Computed values

At the GGA-PBEsol level, TbCo4Au in F-43m shows a magnetic moment per atom of 1.91 Bohr magnetons per atom.
At the LDA level, TiInF6 in R-3 (remark: doubtful: it relaxed to a cell whose proportions differ from the given one's by over 8%) shows a V/N of 13.0 Å³/atom.
According to LDA, SiP$_2$O$_6$F$_2$ in P$\bar{3}$, No. 147 has an effective mass of electrons of 0.90 m_0.
According to HSE12, Ir$_2$Rh$_4$Al$_3$Ga$_3$ in Pmmm, No. 47 (uniaxial strain ∥ [100]: +2.4%) has an energy difference ΔE with respect to the unstrained lattice of 6.430 meV/atom and a uniaxial stress (+ tensile, − compressive) of 4.996 GPa.